| Compound | Space group | Case | Functional | Result | experiment |
|---|---|---|---|---|---|
| rhombohedral Ta₂CAl | R-3m, No. 166 | - | PET-MAD-S 1.6 (machine-learned potential) | C44 106.0 GPa; ν_VRH 0.232; speed of sound (longitudinal, polycrystalline) 5.034 km/s; transverse acoustic velocity v_T in polycrystalline form 2.973 km/s; elastic Debye temperature θ_D 403.8 K | Ta2CAl (211 MAX phase, P63/mmc): Poisson's ratio = 0.2, longitudinal speed of sound = 5350 m/s, transverse speed of sound = 3250 m/s, Debye temperature = 326 K (calorimetric) |
| TaNbCN | P3m1 | - | PET-MAD-S 1.6 (machine-learned potential) | C44 65.05 GPa | - |
| hexagonal MoNi₆Si₆ | P6/mmm, No. 191 | - | PET-OMat-S (machine-learned potential) | C44 108.8 GPa | - |
| tetragonal TiSnPb₂O₆ | I4mm, No. 107 | - | DFT (PBE) | C44 -2.27 GPa; Hill shear modulus 18.65 GPa; modulus of elasticity (Hill average) 51.17 GPa; ν_VRH 0.372 | - |
| In5Ga2P4As3 | R3m | - | PET-OMat-S (machine-learned potential) | C44 26.93 GPa | - |
| Ir2P | Fm-3m | - | r2SCAN meta-GGA | C44 52.10 GPa; ν_VRH 0.346; speed of sound (longitudinal, polycrystalline) 5.242 km/s; transverse acoustic velocity v_T in polycrystalline form 2.542 km/s; elastic Debye temperature θ_D 350.4 K | - |
| trigonal Al₂Ga₂N₃P | P3m1, No. 156 | - | PET-OMat-S (machine-learned potential) | C44 71.83 GPa | - |
| tetragonal Ni₄Pd₃Ge₄Si | I4mm, No. 107 | - | PET-OMat-S (machine-learned potential) | C44 2.40 GPa; ν_VRH 0.449 | - |
| cubic Au (gold) | Fm-3m, No. 225 | - | DFT (PBEsol) | C44 35.77 GPa; ν_VRH 0.435; speed of sound (longitudinal, polycrystalline) 3.296 km/s; transverse acoustic velocity v_T in polycrystalline form 1.119 km/s; elastic Debye temperature θ_D 147.4 K | C44 = 42 GPa (cubic, single crystal, 296.5 K), Poisson's ratio = 0.42 (fcc, as drawn), longitudinal speed of sound = 3240 m/s (293 K, hard drawn), transverse speed of sound = 1200 m/s (293 K, hard drawn), Debye temperature = 175 K (Bloch-Grüneisen fit to resistivity) |
| In2GaAlSe6 | P-6m2 | - | SevenNet-0 (machine-learned potential) | C44 17.94 GPa; ν_VRH 0.446; speed of sound (longitudinal, polycrystalline) 3.451 km/s; transverse acoustic velocity v_T in polycrystalline form 1.075 km/s; elastic Debye temperature θ_D 124.0 K | - |
| rhombohedral InTe (indium(II) telluride) | R3m, No. 160 | - | PET-OMat-S+D3(BJ) (machine-learned potential) | C44 10.71 GPa; ν_VRH 0.274 | - |
| NbC | Fm-3m | on the lattice of VC | DFT (PBEsol) | C44 234.4 GPa; ν_VRH 0.289; speed of sound (longitudinal, polycrystalline) 11.21 km/s; transverse acoustic velocity v_T in polycrystalline form 6.102 km/s; elastic Debye temperature θ_D 983.9 K | unstrained NbC (NaCl type, Fm-3m): Debye temperature = 740 K (from elastic constants); unstrained NbC (fcc, Fm-3m): Poisson's ratio = 0.21 |
| trigonal GeZrCSn | P3m1, No. 156 | - | PET-OMat-S (machine-learned potential) | C44 26.38 GPa; ν_VRH 0.328; speed of sound (longitudinal, polycrystalline) 4.629 km/s; transverse acoustic velocity v_T in polycrystalline form 2.343 km/s; elastic Debye temperature θ_D 287.2 K | - |
| GeSi7C8 | P3m1 | - | PET-OMAD-S (machine-learned potential) | C44 144.2 GPa | - |
| trigonal Mg₃CdS₃Te | P3m1, No. 156 | - | PET-OMAD-S (machine-learned potential) | C44 12.58 GPa; ν_VRH 0.363; speed of sound (longitudinal, polycrystalline) 4.568 km/s; transverse acoustic velocity v_T in polycrystalline form 2.117 km/s; elastic Debye temperature θ_D 241.2 K | - |
| tetragonal Ni₃Co₃Fe₂ | P4mm, No. 99 | - | PET-OMat-S (machine-learned potential) | C44 130.7 GPa; ν_VRH 0.285; speed of sound (longitudinal, polycrystalline) 5.717 km/s; transverse acoustic velocity v_T in polycrystalline form 3.137 km/s; elastic Debye temperature θ_D 468.1 K | - |